4H-silicon carbide [P6_3mc], Au_i migration, path: the lowest for long-range travel within one plane, charge -1 / r2SCAN (remark: a rival form or path lies close; not checked against measurements) / lowest principal component of the activation elastic dipole tensor, transition state minus the orientation average of the ground state (positive if the crystal expands): -4.7 eV / middle eigenvalue of ΔP = P_saddle − ⟨P_ground state⟩, with ⟨ ⟩ the average over orientations (positive for lattice expansion): 3.9 eV / max. principal value of the migration dipole tensor, transition state minus orientational average of the ground state (> 0 for expansion): 17.7 eV
beta-gallia [C2/m], N_i migration, path: the lowest for long-range travel along one line, charge +3 / HSE06 (remark: a rival form or path lies close; not checked against measurements) / lowest principal component of the activation elastic dipole tensor, transition state minus the orientation average of the ground state (positive if the crystal expands): -3.7 eV / middle eigenvalue of ΔP = P_saddle − ⟨P_ground state⟩, with ⟨ ⟩ the average over orientations (positive for lattice expansion): -2.4 eV / max. principal value of the migration dipole tensor, transition state minus orientational average of the ground state (> 0 for expansion): 6.0 eV
Au (gold), B_i migration, path: the lowest for long-range travel / r2SCAN (remark: the same calculation in PBEsol missed its lab check) / lowest principal component of the activation elastic dipole tensor, transition state minus the orientation average of the ground state (positive if the crystal expands): -2.2 eV / middle eigenvalue of ΔP = P_saddle − ⟨P_ground state⟩, with ⟨ ⟩ the average over orientations (positive for lattice expansion): 5.6 eV / max. principal value of the migration dipole tensor, transition state minus orientational average of the ground state (> 0 for expansion): 5.6 eV
monoclinic hafnium dioxide, Ti_i migration, path: the lowest for long-range travel along one line, charge +2 / r2SCAN (remark: a change of spin could lower the barrier; not checked against measurements) / lowest principal component of the activation elastic dipole tensor, transition state minus the orientation average of the ground state (positive if the crystal expands): -0.8 eV / middle eigenvalue of ΔP = P_saddle − ⟨P_ground state⟩, with ⟨ ⟩ the average over orientations (positive for lattice expansion): 13.6 eV / max. principal value of the migration dipole tensor, transition state minus orientational average of the ground state (> 0 for expansion): 26.7 eV
BN [F-43m], Na migration by the interstitial mechanism, path: the lowest for long-range travel, charge +1 / r2SCAN (remark: not checked against measurements) / lowest principal component of the activation elastic dipole tensor, transition state minus the orientation average of the ground state (positive if the crystal expands): -20.8 eV / middle eigenvalue of ΔP = P_saddle − ⟨P_ground state⟩, with ⟨ ⟩ the average over orientations (positive for lattice expansion): 23.3 eV / max. principal value of the migration dipole tensor, transition state minus orientational average of the ground state (> 0 for expansion): 23.3 eV
zinc-blende GaAs [F-43m], N migration by the interstitial mechanism, path: the lowest for long-range travel, charge 0 / HSE06 (remark: the same calculation in r2SCAN missed its lab check) / lowest principal component of the activation elastic dipole tensor, transition state minus the orientation average of the ground state (positive if the crystal expands): -2.5 eV / middle eigenvalue of ΔP = P_saddle − ⟨P_ground state⟩, with ⟨ ⟩ the average over orientations (positive for lattice expansion): -0.8 eV / max. principal value of the migration dipole tensor, transition state minus orientational average of the ground state (> 0 for expansion): 6.0 eV
α-aluminium oxide, V_Al-mediated Y_Al diffusion, path: the lowest for long-range travel, charge -3 / r2SCAN (remark: a rival form or path lies close; not checked against measurements) / lowest principal component of the activation elastic dipole tensor, transition state minus the orientation average of the ground state (positive if the crystal expands): -13.0 eV / middle eigenvalue of ΔP = P_saddle − ⟨P_ground state⟩, with ⟨ ⟩ the average over orientations (positive for lattice expansion): 11.4 eV / max. principal value of the migration dipole tensor, transition state minus orientational average of the ground state (> 0 for expansion): 26.7 eV
diamond-cubic Ge [Fd-3m], V migration by the interstitial mechanism, path: the lowest for long-range travel, charge +1 / DD-r²SCAN (remark: the same calculation in r2SCAN missed its lab check) / lowest principal component of the activation elastic dipole tensor, transition state minus the orientation average of the ground state (positive if the crystal expands): 2.5 eV / middle eigenvalue of ΔP = P_saddle − ⟨P_ground state⟩, with ⟨ ⟩ the average over orientations (positive for lattice expansion): 3.9 eV / max. principal value of the migration dipole tensor, transition state minus orientational average of the ground state (> 0 for expansion): 5.2 eV
Ru (ruthenium metal), V_Ru-mediated Mg_Ru diffusion, path: the lowest for long-range travel / RPBE (remark: a rival form or path lies close; the same calculation in PBEsol missed its lab check) / lowest principal component of the activation elastic dipole tensor, transition state minus the orientation average of the ground state (positive if the crystal expands): -1.0 eV / middle eigenvalue of ΔP = P_saddle − ⟨P_ground state⟩, with ⟨ ⟩ the average over orientations (positive for lattice expansion): -0.6 eV / max. principal value of the migration dipole tensor, transition state minus orientational average of the ground state (> 0 for expansion): 11.3 eV
Cu (copper), V_Cu-mediated Ni_Cu diffusion, path: the lowest for long-range travel / RPBE (remark: a rival form or path lies close; the same calculation in PBEsol missed its lab check) / lowest principal component of the activation elastic dipole tensor, transition state minus the orientation average of the ground state (positive if the crystal expands): -0.7 eV / middle eigenvalue of ΔP = P_saddle − ⟨P_ground state⟩, with ⟨ ⟩ the average over orientations (positive for lattice expansion): -0.3 eV / max. principal value of the migration dipole tensor, transition state minus orientational average of the ground state (> 0 for expansion): 5.4 eV
baddeleyite (zirconium oxide), V_O-mediated N_O diffusion, path: the lowest for long-range travel within one plane, charge +1 / PBEsol (remark: a rival form or path lies close; not checked against measurements) / lowest principal component of the activation elastic dipole tensor, transition state minus the orientation average of the ground state (positive if the crystal expands): -6.4 eV / middle eigenvalue of ΔP = P_saddle − ⟨P_ground state⟩, with ⟨ ⟩ the average over orientations (positive for lattice expansion): -0.9 eV / max. principal value of the migration dipole tensor, transition state minus orientational average of the ground state (> 0 for expansion): 1.6 eV
diamond (carbon), V_C-mediated Ga_C diffusion, path: the lowest for long-range travel, charge -2 / PBEsol (remark: depends on the cell's size; the same calculation in r2SCAN missed its lab check) / lowest principal component of the activation elastic dipole tensor, transition state minus the orientation average of the ground state (positive if the crystal expands): -18.8 eV / middle eigenvalue of ΔP = P_saddle − ⟨P_ground state⟩, with ⟨ ⟩ the average over orientations (positive for lattice expansion): 17.0 eV / max. principal value of the migration dipole tensor, transition state minus orientational average of the ground state (> 0 for expansion): 45.7 eV
Si2N2O (disilicon dinitride oxide) [Cmc2_1], Mn_i migration, path: the lowest for long-range travel along one line, charge +2 / HSE06 (remark: the supercell may bias an open shell's anisotropy; not checked against measurements) / lowest principal component of the activation elastic dipole tensor, transition state minus the orientation average of the ground state (positive if the crystal expands): 1.8 eV / middle eigenvalue of ΔP = P_saddle − ⟨P_ground state⟩, with ⟨ ⟩ the average over orientations (positive for lattice expansion): 5.7 eV / max. principal value of the migration dipole tensor, transition state minus orientational average of the ground state (> 0 for expansion): 12.9 eV
zircon-type ZrSiO4, B_i migration, path: the lowest for long-range travel along one line, charge +3 / HSE06 (remark: not checked against measurements) / lowest principal component of the activation elastic dipole tensor, transition state minus the orientation average of the ground state (positive if the crystal expands): -6.3 eV / middle eigenvalue of ΔP = P_saddle − ⟨P_ground state⟩, with ⟨ ⟩ the average over orientations (positive for lattice expansion): 5.1 eV / max. principal value of the migration dipole tensor, transition state minus orientational average of the ground state (> 0 for expansion): 7.9 eV
Al (aluminum), N_i migration, path: the lowest for long-range travel / RPBE (remark: the same calculation in PBEsol missed its lab check) / lowest principal component of the activation elastic dipole tensor, transition state minus the orientation average of the ground state (positive if the crystal expands): -3.2 eV / middle eigenvalue of ΔP = P_saddle − ⟨P_ground state⟩, with ⟨ ⟩ the average over orientations (positive for lattice expansion): 1.4 eV / max. principal value of the migration dipole tensor, transition state minus orientational average of the ground state (> 0 for expansion): 1.5 eV
CaF2-type cobalt disilicide, V_Co-mediated Ga_Co diffusion, path: the lowest for long-range travel / RPBE (remark: not checked against measurements) / lowest principal component of the activation elastic dipole tensor, transition state minus the orientation average of the ground state (positive if the crystal expands): 4.7 eV / middle eigenvalue of ΔP = P_saddle − ⟨P_ground state⟩, with ⟨ ⟩ the average over orientations (positive for lattice expansion): 9.3 eV / max. principal value of the migration dipole tensor, transition state minus orientational average of the ground state (> 0 for expansion): 11.0 eV
Ir (iridium), V_Ir-mediated Ta_Ir diffusion, path: the lowest for long-range travel / r2SCAN (remark: a rival form or path lies close; the same calculation in PBEsol missed its lab check) / lowest principal component of the activation elastic dipole tensor, transition state minus the orientation average of the ground state (positive if the crystal expands): -4.0 eV / middle eigenvalue of ΔP = P_saddle − ⟨P_ground state⟩, with ⟨ ⟩ the average over orientations (positive for lattice expansion): 7.2 eV / max. principal value of the migration dipole tensor, transition state minus orientational average of the ground state (> 0 for expansion): 21.2 eV
zinc blende SiGe, Ar_i migration, an ordered alloy, path: the lowest for long-range travel, charge 0 / HSE06 (remark: not checked against measurements) / lowest principal component of the activation elastic dipole tensor, transition state minus the orientation average of the ground state (positive if the crystal expands): -13.2 eV / middle eigenvalue of ΔP = P_saddle − ⟨P_ground state⟩, with ⟨ ⟩ the average over orientations (positive for lattice expansion): 8.1 eV / max. principal value of the migration dipole tensor, transition state minus orientational average of the ground state (> 0 for expansion): 8.1 eV
α-quartz silicon dioxide [P3_221], H_i migration, path: the lowest for long-range travel along one line, charge -1 / r2SCAN (remark: a rival form or path lies close; not checked against measurements) / lowest principal component of the activation elastic dipole tensor, transition state minus the orientation average of the ground state (positive if the crystal expands): -2.5 eV / middle eigenvalue of ΔP = P_saddle − ⟨P_ground state⟩, with ⟨ ⟩ the average over orientations (positive for lattice expansion): -1.7 eV / max. principal value of the migration dipole tensor, transition state minus orientational average of the ground state (> 0 for expansion): 1.0 eV
cubic zirconium mononitride, H_i migration, path: the lowest for long-range travel / PBEsol (remark: not checked against measurements) / lowest principal component of the activation elastic dipole tensor, transition state minus the orientation average of the ground state (positive if the crystal expands): -2.7 eV / middle eigenvalue of ΔP = P_saddle − ⟨P_ground state⟩, with ⟨ ⟩ the average over orientations (positive for lattice expansion): 4.8 eV / max. principal value of the migration dipole tensor, transition state minus orientational average of the ground state (> 0 for expansion): 6.8 eV
rock-salt TiN [Fm-3m], Re migration by the vacancy mechanism, path: the lowest for long-range travel, on Ti's site, paired with a vacancy of Ti / PBEsol (remark: a rival form or path lies close; not checked against measurements) / lowest principal component of the activation elastic dipole tensor, transition state minus the orientation average of the ground state (positive if the crystal expands): 0.9 eV / middle eigenvalue of ΔP = P_saddle − ⟨P_ground state⟩, with ⟨ ⟩ the average over orientations (positive for lattice expansion): 8.6 eV / max. principal value of the migration dipole tensor, transition state minus orientational average of the ground state (> 0 for expansion): 29.6 eV
wurtzite AlN [P63mc], Si migration by the vacancy mechanism, path: the lowest for long-range travel within one plane, on Al's site, paired with a vacancy of Al, charge -2 / r2SCAN (remark: a rival form or path lies close; not checked against measurements) / lowest principal component of the activation elastic dipole tensor, transition state minus the orientation average of the ground state (positive if the crystal expands): -13.6 eV / middle eigenvalue of ΔP = P_saddle − ⟨P_ground state⟩, with ⟨ ⟩ the average over orientations (positive for lattice expansion): -6.8 eV / max. principal value of the migration dipole tensor, transition state minus orientational average of the ground state (> 0 for expansion): 4.3 eV
wurtzite ZnO [P63mc], Cr migration by the interstitial mechanism, path: the lowest for long-range travel within one plane, charge +3 / HSE06 (remark: the supercell may bias an open shell's anisotropy; not checked against measurements) / lowest principal component of the activation elastic dipole tensor, transition state minus the orientation average of the ground state (positive if the crystal expands): 1.7 eV / middle eigenvalue of ΔP = P_saddle − ⟨P_ground state⟩, with ⟨ ⟩ the average over orientations (positive for lattice expansion): 6.9 eV / max. principal value of the migration dipole tensor, transition state minus orientational average of the ground state (> 0 for expansion): 9.4 eV
alpha-beryllia, V_O-mediated N_O diffusion, path: the lowest for long-range travel within one plane, charge +1 / HSE06 (remark: a rival form or path lies close; not checked against measurements) / lowest principal component of the activation elastic dipole tensor, transition state minus the orientation average of the ground state (positive if the crystal expands): -7.3 eV / middle eigenvalue of ΔP = P_saddle − ⟨P_ground state⟩, with ⟨ ⟩ the average over orientations (positive for lattice expansion): 3.8 eV / max. principal value of the migration dipole tensor, transition state minus orientational average of the ground state (> 0 for expansion): 8.9 eV
θ-tantalum mononitride, V_Ta-mediated Ge_Ta diffusion, path: the lowest for long-range travel within one plane / RPBE (remark: a rival form or path lies close; not checked against measurements) / lowest principal component of the activation elastic dipole tensor, transition state minus the orientation average of the ground state (positive if the crystal expands): 4.4 eV / middle eigenvalue of ΔP = P_saddle − ⟨P_ground state⟩, with ⟨ ⟩ the average over orientations (positive for lattice expansion): 7.5 eV / max. principal value of the migration dipole tensor, transition state minus orientational average of the ground state (> 0 for expansion): 11.3 eV
CuAu-I ordered InGaAs2 [P-4m2], N migration by the vacancy mechanism, an ordered alloy, path: the lowest for long-range travel along one line, on As's site, paired with a vacancy of As, charge +1 / HSE06 (remark: a rival form or path lies close; not checked against measurements) / lowest principal component of the activation elastic dipole tensor, transition state minus the orientation average of the ground state (positive if the crystal expands): -8.4 eV / middle eigenvalue of ΔP = P_saddle − ⟨P_ground state⟩, with ⟨ ⟩ the average over orientations (positive for lattice expansion): 9.8 eV / max. principal value of the migration dipole tensor, transition state minus orientational average of the ground state (> 0 for expansion): 11.7 eV
InGaZnO4 (IGZO) [P2/m], Fe_i migration, with its cations ordered, path: the lowest for long-range travel along one line, charge +2 / PBEsol (remark: a rival form or path lies close; the supercell may bias an open shell's anisotropy; not checked against measurements) / lowest principal component of the activation elastic dipole tensor, transition state minus the orientation average of the ground state (positive if the crystal expands): -4.8 eV / middle eigenvalue of ΔP = P_saddle − ⟨P_ground state⟩, with ⟨ ⟩ the average over orientations (positive for lattice expansion): -3.9 eV / max. principal value of the migration dipole tensor, transition state minus orientational average of the ground state (> 0 for expansion): 0.3 eV
A-lanthanum(III) oxide, Ar_i migration, path: the lowest for long-range travel within one plane, charge 0 / HSE06 (remark: a rival form or path lies close; not checked against measurements) / lowest principal component of the activation elastic dipole tensor, transition state minus the orientation average of the ground state (positive if the crystal expands): -1.8 eV / middle eigenvalue of ΔP = P_saddle − ⟨P_ground state⟩, with ⟨ ⟩ the average over orientations (positive for lattice expansion): 8.3 eV / max. principal value of the migration dipole tensor, transition state minus orientational average of the ground state (> 0 for expansion): 27.6 eV
Si (silicon), V_Si-mediated N_Si diffusion, path: the lowest for long-range travel, charge -1 / PBEsol (remark: the same calculation in r2SCAN missed its lab check) / lowest principal component of the activation elastic dipole tensor, transition state minus the orientation average of the ground state (positive if the crystal expands): -14.9 eV / middle eigenvalue of ΔP = P_saddle − ⟨P_ground state⟩, with ⟨ ⟩ the average over orientations (positive for lattice expansion): 4.7 eV / max. principal value of the migration dipole tensor, transition state minus orientational average of the ground state (> 0 for expansion): 16.9 eV
MnP-type nickel monosilicide [Pnma], V_Ni-mediated Pd_Ni diffusion, path: the lowest for long-range travel / RPBE (remark: a rival form or path lies close; not checked against measurements) / lowest principal component of the activation elastic dipole tensor, transition state minus the orientation average of the ground state (positive if the crystal expands): 1.8 eV / middle eigenvalue of ΔP = P_saddle − ⟨P_ground state⟩, with ⟨ ⟩ the average over orientations (positive for lattice expansion): 5.6 eV / max. principal value of the migration dipole tensor, transition state minus orientational average of the ground state (> 0 for expansion): 7.5 eV
MgO (magnesia), C_i migration, path: the lowest for long-range travel, charge 0 / HSE06 (remark: the supercell may bias an open shell's anisotropy; not checked against measurements) / lowest principal component of the activation elastic dipole tensor, transition state minus the orientation average of the ground state (positive if the crystal expands): -9.0 eV / middle eigenvalue of ΔP = P_saddle − ⟨P_ground state⟩, with ⟨ ⟩ the average over orientations (positive for lattice expansion): 1.0 eV / max. principal value of the migration dipole tensor, transition state minus orientational average of the ground state (> 0 for expansion): 10.0 eV